PET-OMat-S (machine-learned potential) run on monoclinic C14H10P2 [P21/c, #14] (remark: doubtful: it includes the strain energy of another functional's geometry) finished: formation energy = 0.01 eV per atom
r²SCAN0 run on rhombohedral ZrPbIn2O6 [R3, #146] finished: onset of strong absorption (10 per μm) = 5.170 eV, reflectance at 589 nm = 12.25 %, refractive index at 589 nm = 2.077, extinction coefficient at 589 nm = 0.000, refractive index at 193 nm = 2.773, extinction coefficient at 193 nm = 0.571
MGGAC run on tetragonal CoUP2 [P4/nmm, #129] finished: density of states within about 0.2 eV of the Fermi level = 0.658 states/eV per atom, spin polarisation near the Fermi level = 68.57 %, largest spin moment on one atom = 1.860 μB
HSE06 run on rhombohedral Hg2Mg3STe4 [R3m, #160], +1% axial strain in the [1-100] direction finished: computed band gap = 1.12 eV
PBEsol run on YPd2In3 [P6/mmm] finished: bulk modulus = 102 GPa
PBEsol run on CuNi5Al2 [I4/mmm] finished: density of states within about 0.2 eV of the Fermi level = 0.754 states/eV per atom
HSE06 run on monoclinic Lu2OS2 [P21/c, #14] finished: mean distance from the Lu site to its first shell of neighbours = 2.219 Å
PBEsol run on BeCd6Te7 [R3] finished: mean electron effective mass = 0.08 electron masses